First-principles data

We ran optB86b-vdW on a bilayer of GaSe-type Ga2SSe (S-Ga-Ga-Se from the bottom) on SnS2 in AbC AbbA stacking (sites lettered from the bottom, anions in capitals, strained to a common lattice) (remark: not checked against measurements) and found that its valence band edge Ev relative to the vacuum above the top surface is -5.957 eV and its E_CBM − E_vac (top side) is -5.090 eV.
We ran DFT-r2SCAN on an α-In2Se3-type monolayer of Al2Te3 (relaxed from a polar start, fourfold metal below and sixfold above) (remark: not checked against measurements) and found that its valence band edge Ev relative to the vacuum above the top surface is -5.870 eV and its E_CBM − E_vac (top side) is -4.651 eV.
When an AP-stacked bilayer of GaSe-structured GaTe with the AbbA CbbC stacking sequence (registry given bottom first, anions in caps) is calculated with DFT (LDA) (remark: not checked against measurements), the valence band edge Ev relative to the vacuum above the top surface is -4.971 eV and the E_CBM − E_vac (top side) is -4.126 eV.
When single-layer α-In2Se3-structured In2S2Se with atomic planes S/In/S/In/Se from the bottom up (polar starting point (bottom metal in tetrahedra, top metal in octahedra), relaxed) is calculated with HSE06 on r2SCAN+rVV10 geometries (remark: not checked against measurements; another form is lower than the polar one), the VBM at Γ relative to the vacuum level above is -6.860 eV and the CBM at Γ vs. vacuum (top surface) is -5.581 eV.
When a 2D PbGeSSe sheet with the SnS prototype structure, Ge and Se on the upper face and Pb and S on the lower face (optimized after seeding polar displacements) is calculated with r2SCAN+rVV10 (remark: not checked against measurements), the valence band maximum relative to the vacuum above (at 0.10 of the way from X to S) is -5.087 eV and the energy of the conduction band bottom at 0.90 of the Γ-to-Y line with the top-side vacuum level set to zero is -3.742 eV.
When a bilayer of SnSSe (S-Sn-Se from the bottom) on HfSe2 in AbC BaC stacking (sites lettered from the bottom, anions in capitals, strained to a common lattice) is calculated with optB86b-vdW (remark: not checked against measurements), the valence band edge Ev relative to the vacuum above the top surface is -5.464 eV and the E_CBM − E_vac (top side) is -5.254 eV.
We ran rev-vdW-DF2 with spin-orbit coupling on a SnSSe (Se-Sn-S from the bottom) on ZrSe2 bilayer with the ZrSe2 layer on AbC and the SnSSe layer on BcA sites (stacking written from the bottom layer up, anion sites capitalized, lattice mismatch fully accommodated by strain) (remark: not checked against measurements; rough, as the gap is nearly or fully closed) and found that its VBM at Γ relative to the vacuum level above is -5.989 eV, its layer-projected weight of the valence band maximum (VBM) on layer 1 from the bottom is 98 %, its layer-projected weight of the valence band maximum (VBM) on layer 2 from the bottom is 2 %, its CBM at M vs. vacuum (top surface) is -5.862 eV, its layer 1 contribution to the CBM (layers counted from the bottom) is 69 % and its layer 2 contribution to the CBM (layers counted from the bottom) is 31 %.
We ran HSE06 on r2SCAN+rVV10 geometries on PtSSe on HfS2 with the S plane at the interface (S-Pt-Se upward), AbC AbC stacking (stacking written from the bottom layer up, anion sites capitalized, lattice mismatch fully accommodated by strain) (remark: not checked against measurements) and found that its vacuum-aligned VBM (upper-side vacuum as zero, at 0.24 of the Γ-to-K path) is -5.937 eV, its layer-projected weight of the valence band maximum (VBM) on layer 1 from the bottom is 20 %, its layer-projected weight of the valence band maximum (VBM) on layer 2 from the bottom is 80 %, its CBM at M vs. vacuum (top surface) is -4.311 eV, its layer 1 contribution to the CBM (layers counted from the bottom) is 100 % and its layer 2 contribution to the CBM (layers counted from the bottom) is 0.00 %.
When a GaS monolayer on a polar CuGaP2Se6 monolayer (√3×√3 GaS on the Cu-free side of the 1×1 polar layer, rotated 30°, polar layer strained to match and polarized away from the interface) is calculated with HSE06 on r2SCAN+rVV10 geometries (remark: not checked against measurements), the valence band top relative to E_vac on the upper side, at the folded-zone Γ point of the supercell is -6.158 eV, the layer-projected weight of the valence band maximum (VBM) on layer 1 from the bottom is 100 %, the layer-projected weight of the valence band maximum (VBM) on layer 2 from the bottom is 0.00 %, the E_CBM − E_vac (top-side vacuum, Γ of the supercell BZ) is -4.189 eV, the layer 1 contribution to the CBM (layers counted from the bottom) is 96 % and the layer 2 contribution to the CBM (layers counted from the bottom) is 4 %.